Computed values

* Gd$_2$MgAu$_3$ (P$\bar{3}$m1, trigonal): PBE maximum local moment m$_{max}$ 6.98 μB, saturation magnetisation μ_0M_s 0.00 T, absolute value of the spin polarization at E$_F$ 0.0 %, ferromagnetic stabilization energy relative to the lowest competing magnetic order -4 meV per magnetic atom
* Pt3Si (I4/mcm): r2SCAN net magnetic moment μ 0.00 Bohr magnetons per atom